Simulation summary

LDA run on Sc₃NiAl₅ in P6̄2m, (101̄0) surface plane, 5.8 Å film finished: theoretical band gap = 0.00 eV
PBEsol run on Cs₂PtCl₂Br₂ in Pmm2, O_Br, 1 in 8 (remark: doubtful) finished: theoretical widest gap near the Fermi level = 0.981 eV
SevenNet-l3i5 (machine-learned potential) run on Sr2Ag2PBi in P3m1, neutral Ag-on-Bi antisite, 24-atom cell, from the pure elements finished: defect formation energy = 0.90 eV
MS-B86bl run on Sr₂CaIr in Pnma finished: density of states within about 0.4 eV of the Fermi level = 0.540 states/eV per atom
PBEsol run on A15 Nb₃In, Bi_Nb, 1 in 24 finished: lattice constant a = 5.290 Å, mean distance from the doped site to its 14 nearest neighbours = 3.160 Å, change in volume per atom = 1.698 %
HSE06 run on ordered Sn₀.₁₂₅Ge₀.₈₇₅ in Imm2, V_Ge× (site 5 of 7), 32-atom cell, Ge-rich (remark: doubtful: it includes the strain energy of another functional's geometry) finished: defect formation energy = 2.25 eV
r²SCAN run on ScHfAu4 in P4/mmm finished: lattice constant a = 3.550 Å, lattice constant c = 8.712 Å, density = 15.29 g/cm³, mean distance to the nearest neighbour = 2.882 Å, shortest distance between two atoms = 2.876 Å
HSE06 run on skutterudite BaPt₄Ge₁₂ finished: density of states within about 0.4 eV of the Fermi level = 0.427 states/eV per atom